{"compound": "lunar caustic", "space_group": "Pnma", "experimental value": "AgNO3 (Pbca): formation enthalpy = -120.7 kJ/mol (298 K)", "method": "DFT (PBEsol)", "ΔEf [eV/atom]": -0.33}
{"compound": "ScTiVH7", "space_group": "Cmcm", "method": "r2SCAN meta-GGA", "density [g cm⁻³]": 3.64, "cohesion energy [eV/atom]": 3.41, "N(EF) [per eV per atom]": 0.244}